Computed values

| formula | space group | system | method | work function [eV] |
|---|---|---|---|---|
| CoPdSb2(10-10) surface | P-3m1, trigonal | top layer Sb, then CoPd | DFT (r2SCAN) | 4.78 |